Simulation summary

When Mg4Ta2WO12 (R-3, rhombohedral) is calculated with r2SCAN meta-GGA, the E_f is -2.93 eV/atom.
When Ga3O3N (P63/m, hexagonal) is calculated with HSE06 hybrid DFT, the theoretical smallest direct band-gap energy E_g,dir is 1.47 eV, the ρ is 4.93 g/cm³ and the energy above the convex hull of competing phases is 80 meV/atom.
We ran r2SCAN meta-GGA on GeSiS4 (I-4) and found that its atomic volume is 23.3 Å3/atom.
When ScZr3N4 (Pm-3m) is calculated with r2SCAN meta-GGA, the bulk modulus K is 253 GPa.
We ran r²SCANh on Li2WO4 (C2, monoclinic) and found that its E_f is -2.35 eV/atom. As measured, Li2WO4 (R-3) has a formation enthalpy of -1603 kJ/mol.
We ran r2SCAN meta-GGA on AgMg2GaS4 (I-42m, tetragonal) and found that its atomic volume is 22.1 Å3/atom.
We ran r2SCAN meta-GGA on CrV3N4 (P-6m2, hexagonal) and found that its bulk modulus K is 363 GPa.
We ran r²SCAN+rVV10 on KMgBr3 (Cmcm, orthorhombic) and found that its shear elastic modulus is 16 GPa and its Young's modulus (Y) is 40 GPa.
We ran r2SCAN meta-GGA on V6CoGa (P-4m2, tetragonal) and found that its maximum on-site magnetic moment is 0.30 μ_B, its μ_0M is 0.01 T and its absolute spin polarisation at the Fermi level is 4 %.
We ran r²SCAN+rVV10 on HfCl2 (P63/mmc, hexagonal) and found that its E_f is -1.87 eV/atom.
We ran HSE06 hybrid DFT on Ag2GaVO2(AsO4)2 (Pna21) and found that its theoretical smallest direct band-gap energy E_g,dir is 3.09 eV.
When GeSiTe2 (R3m) is calculated with r2SCAN meta-GGA, the atomic volume is 26.8 Å3/atom.
When FeSi2 (Cmce, orthorhombic) is calculated with r2SCAN meta-GGA, the magnetic moment per atom is 0.00 μB per atom.
We ran r²SCAN's bands fitted to HSE06's (with spin-orbit coupling) on CuBeAuGeTe4 (I-4) (temperature: 600, bands: hse06, carriers: electrons, doping: 19) and found that its SOC-included HSE06 gap of the input bands is 0.67 eV.
When CdBe3Se4 (P-43m, cubic) is calculated with r2SCAN meta-GGA, the ρ is 4.75 g/cm³ and the cohesive energy per atom is 3.63 eV/atom.
We ran r²SCAN+rVV10 on BaAg2GeTe4 (I222, orthorhombic) and found that its ρ is 6.08 g/cm³, its energy above the convex hull of competing phases is 18 meV/atom, its cohesive energy per atom is 3.42 eV/atom and its Fermi-level density of states is 0.05 per eV per atom.
When Al4SiO8 (P-4m2, tetragonal) is calculated with r2SCAN meta-GGA, the bulk modulus K is 217 GPa. Measurements on Al4SiO8 (mullite, Pbam) find a bulk modulus of 167.5 GPa (single crystal, 298 K, derived from single-crystal elastic constants, resonant ultrasound spectroscopy).
When Zr2Nb5In (P4/mmm) is calculated with r2SCAN meta-GGA, the ρ is 8.02 g/cm³, the energy above the convex hull of competing phases is 36 meV/atom, the cohesive energy per atom is 5.84 eV/atom and the Fermi-level density of states is 1.13 per eV per atom.
When BeSiB2O6 (Fdd2, orthorhombic) is calculated with r2SCAN meta-GGA, the magnetic moment per atom is 0.00 μB per atom.
When MgGeN2 (I-42d) is calculated with r2SCAN meta-GGA, the ρ is 4.43 g/cm³, the energy above the convex hull of competing phases is 27 meV/atom and the cohesive energy per atom is 4.50 eV/atom. When MgGeN2 (Pna21) is measured, the density is 4.41 g/cm³ (X-ray density, X-ray powder diffraction).
When OsSe2 (Pa-3, cubic) is calculated with HSE06 hybrid DFT, the theoretical VBM–CBM gap is 0.52 eV.
When K2OsO4 (Pbam, orthorhombic) is calculated with r²SCAN+rVV10, the ω_max(Γ) without LO-TO splitting is 861 cm-1.
We ran G0W0@r²SCAN on Ca3BiTe2 (P-3m1, trigonal) (start: r²SCAN) and found that its G0W0 electron lifetime at 2 eV is 20.1 fs, its electron inelastic mean free path λ at 2 eV in the G0W0 approximation is 11.1 nm, its inelastic lifetime τ of 2 eV holes in the G0W0 approximation is 5.1 fs, its hole IMFP at 2 eV (G0W0) is 1.4 nm and its electron inelastic mean free path λ at 5 eV in the G0W0 approximation is 1.3 nm.
We ran r2SCAN meta-GGA on the (0001) surface of Re2GeSi (P-6m2, hexagonal) and found that its E_surf is 2.33 J/m².
When InGa4N5 (P21) is calculated with r2SCAN meta-GGA, the κ_L along the highest-κ direction at 300 K (r2SCAN, BTE) is 81.98 W/(m·K).
When II-Ni4Nb2O9 is calculated with r²SCAN+U, the theoretical VBM–CBM gap is 2.83 eV.
When the (0001) surface of 3R-MoSe2 is calculated with r²SCAN+rVV10, the E_surf is 0.19 J/m².
When HfNb3Zn (P4mm) (spin-orbit: if heavy) is calculated with Eliashberg theory (on r²SCAN's linear response, with PBEsol's spin-orbit correction), the r2SCAN superconducting coherence length in the clean limit, including any spin-orbit correction is 38 nm, the superconducting gap variation across the Fermi surface (r2SCAN, SOC-corrected where applicable) is 38 % and the r2SCAN λ⟨ω²⟩ with spin-orbit correction where applied is 246 meV².
We ran r²SCAN's bands fitted to HSE06's (with spin-orbit coupling) on Ca2NiO4 (Pbam, orthorhombic) (temperature: 600, bands: hse06, doping: 21) and found that its band gap E_g used in the calculation (HSE06 including spin–orbit interaction, overlap counted as negative) is 2.06 eV.
When KNaTaWO6 (P4bm) is calculated with r2SCAN meta-GGA, the bulk modulus K is 190 GPa.
When Nb2Mo2C3 (I4/mmm, tetragonal) is calculated with r2SCAN meta-GGA, the atomic volume is 11.9 Å3/atom.
We ran HSE06 hybrid DFT on Li3LaTi2Nb2O12 (R3, rhombohedral) and found that its theoretical VBM–CBM gap is 4.06 eV.